Computed values

tungsten(110) bonded to scandium phosphate (100) by r2SCAN+rVV10 with HSE06 band edges → Schottky barrier height for electrons 2.07 eV
Fm-3m NaCl(110) on R-3c LaAlO3(11-20), fit 3 by r2SCAN+rVV10 with HSE06 band edges → hole barrier from NaCl into LaAlO3 -0.139 eV, electron barrier from LaAlO3 into NaCl 1.30 eV
Ge4As2Te7(0001) (R-3m) covered by lanthanum oxysulfide (0001) (P-3m1) by r2SCAN+rVV10 with HSE06 band edges → hole barrier from La2O2S into Ge4As2Te7 -1.33 eV
cesium lead fluoride (100) (Pm-3m) covered by barium selenide (100) (Fm-3m), lattice match 3 by r2SCAN+rVV10 with HSE06 band edges → hole barrier from BaSe into CsPbF3 0.366 eV, electron barrier from CsPbF3 into BaSe 0.272 eV
thorium oxytelluride (001) (P4/nmm) covered by magnesium fluoride (100) (P4_2/mnm) by r2SCAN+rVV10 with HSE06 band edges → hole barrier from MgF2 into ThOTe -5.97 eV, electron barrier from ThOTe into MgF2 3.12 eV
P-6m2 WC(10-10) on Fm-3m TiC(100) by r2SCAN+rVV10 → interfacial work of separation 3.22 J m-2, shortest nearest-neighbor distance across the interface 1.51 Å, Φ(WC) − Φ(TiC) 0.836 eV
P63/mmc Ru(10-11) on Fd-3m C(100), fit 4 by r2SCAN+rVV10 (remark: this method failed a lab check: work of separation) → interfacial work of separation 4.81 J m-2
InMgF3 (Pm-3m) by HSE06 (remark: or more) → min[E_VB1(k) − E_VB2(k)] for the top two valence bands near the VBM (HSE06) 3.00 eV
titanium(0001) bonded to YLF(112) by r2SCAN+rVV10 with HSE06 band edges → Schottky barrier height for electrons 3.13 eV
monolayer PtSe2 on RuO2(110) by r2SCAN+rVV10 with HSE06 band edges (remark: this method failed a lab check: a barrier's change between two contacts, against spectra) → Schottky barrier height for electrons 1.17 eV, Schottky barrier height for holes 0.575 eV
sodium iodide (110) (Fm-3m)/boron phosphide (110) (F-43m) interface, lattice match 2 by r2SCAN+rVV10 → interfacial work of separation 0.449 J m-2, shortest nearest-neighbor distance across the interface 2.49 Å, interface dipole potential step ΔV -1.48 eV
P63/mmc Sm(0001) on Fm-3m CaO(100) by r2SCAN+rVV10 (remark: this method failed a lab check: work of separation) → interfacial work of separation 1.06 J m-2